Calculated properties

TiVW4N6 [Pm], neutral C interstitial, 24-atom cell, from the pure elements by LDA (remark: doubtful: it includes the strain energy of another functional's geometry) => energy of formation 5.1 eV
ordered Cd₀.₇₅Zn₀.₂₅S [Pm], neutral vacancy on the cadmium sublattice (V_Cd) (site 6 of 6), vs. pure elements, 32 atoms/cell by r2SCAN (remark: doubtful: the cells may be in different spin or electronic states, so their differences needn't come from the stated change) => energy of formation 4.5 eV
CsAgC₂ [P4₂/mmc], neutral oxygen interstitial defect (Oᵢ), vs. pure elements, 32 atoms/cell by r2SCAN => energy of formation -1.7 eV
La₂TiIr₄Ge₃ [P-4m2], neutral iridium self-interstitial (Irᵢ), vs. pure elements, 30 atoms/cell by HSE06 (remark: doubtful: it includes the strain energy of another functional's geometry) => energy of formation 1.9 eV
ordered Sn₀.₀₆₂₅Ge₀.₁₂₅Si₀.₈₁₂₅ [Cm], neutral silicon-on-germanium antisite (Si_Ge) (next to 1 Ge, 2 Si and 1 Sn), vs. pure elements, 32 atoms/cell by rev-vdW-DF2 (remark: doubtful: it includes the strain energy of another functional's geometry) => energy of formation -0.1 eV
ordered Si₀.₅Sn₀.₅ [P3m1], neutral vacancy on the tin sublattice (V_Sn) (site 3 of 4), Sn-rich limit, 32-atom supercell by MACE-MPA-0 (machine-learned potential) => energy of formation 1.4 eV
Mg₃ZrAu₂ [Pmc2₁], neutral zirconium-on-magnesium antisite (Zr_Mg) (next to 5 Au, 4 Mg and 4 Zr), vs. pure elements, 24 atoms/cell by HSE06 (remark: doubtful: it includes the strain energy of another functional's geometry) => energy of formation 0.5 eV
TaIrRhZn [I-4m2], neutral tantalum-on-zinc antisite (Ta_Zn), vs. pure elements, 32 atoms/cell by r2SCAN+SOC (remark: doubtful: it includes the strain energy of another functional's geometry) => energy of formation 0.9 eV
Ru₂CoCu₂Al₅ [P4mm], neutral aluminum-on-ruthenium antisite (Al_Ru) (next to 8 Al, 1 Co and 5 Ru), vs. pure elements, 40 atoms/cell by r2SCAN+rVV10 => energy of formation 0.4 eV
CoAl5 [P3m1], neutral Al vacancy (site 2 of 10), 48-atom cell, Co-rich by GAM (remark: doubtful: it includes the strain energy of another functional's geometry) => energy of formation 3.0 eV
NbVW2 [F-43m], neutral Nb-on-W antisite (next to 4 V and 4 W), 32-atom cell, from the pure elements by TM (remark: doubtful: it includes the strain energy of another functional's geometry) => energy of formation 0.3 eV
ordered PbS₀.₆₂₅Se₀.₃₇₅ [Pm], neutral vacancy on the lead sublattice (V_Pb) (site 1 of 8), vs. pure elements, 32 atoms/cell by WC (remark: doubtful: it includes the strain energy of another functional's geometry) => energy of formation 2.7 eV
In₃AsSb₂ [P1], neutral vacancy on the indium sublattice (V_In) (next to 1 As, 2 In and 3 Sb), vs. pure elements, 36 atoms/cell by HSE06 (remark: doubtful: it includes the strain energy of another functional's geometry) => energy of formation 0.0 eV
HfVGaN [P-3m1], neutral N vacancy (next to 6 V), 32-atom cell, from the pure elements by PBEsol => energy of formation 3.7 eV
MgLa₂Cu₃Zn₄ [P-4m2], neutral copper-on-zinc antisite (Cu_Zn) (site 1 of 3), vs. pure elements, 40 atoms/cell by SevenNet-0 (machine-learned potential) => energy of formation 0.4 eV
Ge3STe2 [P1], neutral Te vacancy (site 1 of 4), 48-atom cell, from the pure elements by PBEsol => energy of formation 1.2 eV
YSc₄AlN₆ [Pm], neutral yttrium-on-scandium antisite (Y_Sc) (site 1 of 4), vs. pure elements, 24 atoms/cell by PET-OMat-S (machine-learned potential) => energy of formation 1.1 eV
La2Ni3P4 [P-4m2], neutral Ni vacancy (site 2 of 3), 36-atom cell, from the pure elements by LDA (remark: doubtful: it includes the strain energy of another functional's geometry) => energy of formation 1.2 eV
Cd₃Hg₃SeTe₅ [P3m1], neutral selenium self-interstitial (Seᵢ), vs. pure elements, 36 atoms/cell by AM05 (remark: doubtful: it includes the strain energy of another functional's geometry) => energy of formation 1.0 eV
HgZn₅Se₃Te₃ [Cm], neutral selenium-on-tellurium antisite (Se_Te) (site 2 of 3), vs. pure elements, 36 atoms/cell by r2SCAN => energy of formation -0.5 eV
Hf₃Ti₂C₂N₃ [Imm2], neutral vacancy on the titanium sublattice (V_Ti) (next to 4 C and 2 N), vs. pure elements, 50 atoms/cell by BEEF-vdW (remark: doubtful: it includes the strain energy of another functional's geometry) => energy of formation 4.7 eV
ordered Hg₀.₂₅Zn₀.₇₅S [R3m], neutral vacancy on the mercury sublattice (V_Hg) (site 2 of 2), vs. pure elements, 48 atoms/cell by LDA (remark: doubtful: it includes the strain energy of another functional's geometry) => energy of formation 2.4 eV
Ta₃Nb₂TiC₆ [P1], neutral vacancy on the tantalum sublattice (V_Ta) (site 3 of 3), vs. pure elements, 24 atoms/cell by BEEF-vdW (remark: doubtful: it includes the strain energy of another functional's geometry) => energy of formation 5.2 eV
Hf₂PdNi₃Al₂ [P3m1], neutral nickel-on-aluminum antisite (Ni_Al) (next to 6 Ni), vs. pure elements, 32 atoms/cell by HSE06 (remark: doubtful: it includes the strain energy of another functional's geometry) => energy of formation 1.9 eV
Ta₂W₄CN₅ [P3m1], neutral vacancy on the tungsten sublattice (V_W) (site 1 of 4), vs. pure elements, 48 atoms/cell by TM (remark: doubtful: it includes the strain energy of another functional's geometry) => energy of formation 1.3 eV
Ta₄B₃Sn [P6₃/mmc], neutral vacancy on the boron sublattice (V_B) (site 1 of 2), vs. pure elements, 48 atoms/cell by r2SCAN => energy of formation 1.9 eV
Na₄TiO₄ [P-1], neutral vacancy on the oxygen sublattice (V_O) (site 2 of 4), vs. pure elements, 36 atoms/cell by r2SCAN => energy of formation 6.0 eV
HfZr₂TaSe₈ [P2/m], neutral vacancy on the selenium sublattice (V_Se) (next to 2 Hf and 1 Zr), vs. pure elements, 24 atoms/cell by rev-vdW-DF2 => energy of formation 3.6 eV
Sc4AsSb2Bi [P2/m], neutral As-on-Bi antisite, 32-atom cell, from the pure elements by MACE-MPA-0 (machine-learned potential) => energy of formation -1.4 eV
Zr₃Co₂Au [P4/mmm], neutral zirconium-on-cobalt antisite (Zr_Co), vs. pure elements, 24 atoms/cell by PBEsol => energy of formation 1.7 eV
Sn₂Pt₃S₃Se₇ [P3m1], neutral sulfur-on-selenium antisite (S_Se) (site 3 of 7), vs. pure elements, 45 atoms/cell by LDA (remark: doubtful: it includes the strain energy of another functional's geometry) => energy of formation -0.4 eV
CuAlSe₂ [P4₂/m], neutral aluminum-on-selenium antisite (Al_Se), vs. pure elements, 32 atoms/cell by HSE06 (remark: doubtful: it includes the strain energy of another functional's geometry) => energy of formation 4.2 eV